Simulation summary

[HSE06 hybrid DFT] WPd3 (space group P6_3/mmc), on the lattice of WRh3: DOS near E_F (about ±0.2 eV) = 0.556 states/eV per atom
[r2SCAN meta-GGA] VPt (space group P2_1/m): lowest q = 0 optical phonon frequency ν_opt (minus sign if imaginary) = 77.86 cm⁻¹
[DFT (PBEsol)] Hf2O (space group P-3m1), on the lattice of Ti2O: DOS near E_F (about ±0.2 eV) = 0.218 states/eV per atom, average v_F = 6.401 10⁵ m/s, Drude plasma energy ħω_p averaged over directions = 4.843 eV, intraband plasma frequency ω_p (E ∥ ab) = 3.942 eV, ħω_p,c = 6.267 eV, orientationally averaged ρλ figure of merit = 15.61 10⁻¹⁶ Ω m²
[MS-PBEl] CaCu2Si2N (space group I4/mmm): formation energy from the elements = -0.39 eV/atom
[PET-OMat-S (machine-learned potential)] HfZr2Ti3Al6 (space group C2/m): K_0 = 104 GPa
[HSEsol] Sc2InY2N5 (space group I4mm): computed E_g (direct) = 1.187 eV, m_h* (harmonic average over directions) = 0.385 mₑ
[WC] W3NbSi8 (space group P4/mmm): DOS near E_F (about ±0.4 eV) = 0.196 states/eV per atom
[optB88-vdW] ZrAuZn2 (space group P4/mmm): DOS near E_F (about ±0.2 eV) = 0.805 states/eV per atom, average v_F = 4.371 10⁵ m/s